Relaxed structures from a DFT study of the gas-phase oxidative addition Ir(acac) + CH4 → IrH(acac)(CH3); acac: acetylacetonate

They can include metastable forms and fragments. Learned potentials proposed many of the starting structures.

A free molecule (6 C, 11 H, 1 Ir and 2 O atoms, singlet), relaxed in ωB97X-D3(BJ):
20
pbc="F F F"
Ir 1.186 0.744 -1.447
C 1.955 -0.66 -2.467
H 1.455 0.091 -3.243
H 1.427 -1.625 -2.535
H 3.026 -0.728 -2.703
C 0.466 1.419 2.662
H 0.452 2.518 2.599
H -0.282 1.083 3.39
H 1.471 1.125 3.002
C 0.225 0.845 1.29
O 1.097 1.274 0.421
C -0.829 -0.028 1.075
H -1.436 -0.28 1.945
C -1.23 -0.585 -0.175
C -2.473 -1.443 -0.218
H -2.726 -1.862 0.766
H -2.339 -2.25 -0.951
H -3.317 -0.819 -0.557
O -0.646 -0.386 -1.267
H 2.52 1.568 -1.587

An intermediate (6 C, 11 H, 1 Ir and 2 O atoms, singlet), relaxed in ωB97X-D3(BJ):
20
pbc="F F F"
Ir 1.573 0.418 -0.816
C -2.309 -1.144 -0.509
H -3.054 -1.121 0.297
H -2.734 -0.675 -1.41
H -2.077 -2.19 -0.76
C -1.038 -0.428 -0.126
O -0.147 -0.45 -1.05
C -0.925 0.172 1.135
H -1.791 0.082 1.792
C 0.185 0.873 1.648
C 0.136 1.448 3.042
H -0.818 1.242 3.544
H 0.293 2.536 2.99
H 0.96 1.025 3.638
O 1.274 1.08 1.021
C 2.107 -0.609 -2.851
H 1.713 0.47 -2.557
H 2.374 -1.365 -2.098
H 2.99 -0.373 -3.459
H 1.287 -0.993 -3.471
